WCl5 + (CH3)2NNH2 → W(CH3N(CH3)NH)Cl4 + HCl (protonolysis, gas phase) was studied in r²SCAN-D4//ωB97X-D3(BJ) (remark: the same calculation in ωB97M-V missed its lab check on activation energies; strong spin-orbit coupling is left out), where its enthalpy of the doublet transition state relative to the separated reactants at 298 K equals -43.0 kJ mol⁻¹.
the gas-phase reaction SiF3(NEtMe) → SiHF3 + MeN=CHMe was studied in r²SCAN-D4//PBE0-D3(BJ) (remark: not checked against measurements), where its enthalpy of activation at 298 K (one step) equals 274.2 kJ mol⁻¹.
the gas-phase reaction Pt(acac)2 → Pt(acac)(CH3) + CH3C(O)CHCO (acac: acetylacetonate) was studied in r²SCAN+rVV10//PBE0-D3(BJ) (remark: the same calculation in ωB97M-V missed its lab check on main-group barriers; the saddle lies below the separated products; a bond opens before this saddle, over an unknown barrier), where its activation enthalpy at 298 K (one step) equals 171.5 kJ mol⁻¹.
the gas-phase reaction Sr(OiPr)2 → SrH(OiPr) + Me2CO was studied in PBE0-D3(BJ)//ωB97M-V (remark: not checked against measurements; the saddle lies below the separated products), where its enthalpy of activation at 298 K (one step) equals 124.9 kJ mol⁻¹.